DFT results

PBEsol gives the (0001) Co8AlSi4 surface in No. 166 an E_surf of 2.08 J/m2.
r²SCAN+rVV10 gives FeScGeSe5 in No. 2 a maximum local magnetic moment of 3.43 μ_B, a Js of 0.00 T and an energy of the lowest non-ferromagnetic order relative to the ferromagnetic state of -236 meV per magnetic atom.
G0W0@r²SCAN (with r²SCAN's spin-orbit coupling added) predicts that spinel MgSc2Se4 in Fd-3m has a theoretical minimum direct band gap (G0W0+SOC) of 2.66 eV and a theoretical G0W0+SOC direct–fundamental gap difference of 0.00 eV.
r2SCAN gives the (10-10) AuZn surface in No. 157 a work function of 4.82 eV.
r2SCAN gives HfOsB2 in No. 62 a ΔHf of -0.72 eV per atom.
r2SCAN predicts that Cu4WO5 in No. 36 has a ΔHf of -1.20 eV per atom.
r2SCAN predicts that KCu2Cl4F in No. 14 has a ΔHf of -1.33 eV per atom.
r²SCAN+rVV10 predicts that SiB2O5 in P3121 (no spin) has a mass per unit volume of 2.49 g/cm3 and a crystal binding energy relative to isolated atoms of 6.68 eV per atom.